DFT results

| Crystal | System | Method | Remark | Eb = E_slab + E_atom − E_slab+atom [eV] |
|---|---|---|---|---|
| single Ni adatom on Si(111), with one CH3 on each top Si atom | before reaction with the surface | HSE06+D3(BJ)//r2SCAN+rVV10 | the same calculation in r2SCAN+rVV10 missed its lab check; an atom lies within the surface | 3.20 |